First-principles data

With DFT-r2SCAN, we obtain for Cu2Ga2SeS3 in C2 an elastic stiffness C46 of -0.9 GPa.
Calculations on CdZn$_{4}$Te$_{4}$Se in Imm2 with r2SCAN+rVV10 and r2SCAN yield an elastic stiffness C11 of 88.8 GPa, an elastic stiffness C12 of 26.0 GPa, an elastic stiffness C13 of 43.1 GPa, an elastic stiffness C22 of 88.8 GPa, an elastic stiffness C23 of 43.2 GPa and an elastic stiffness C33 of 72.3 GPa.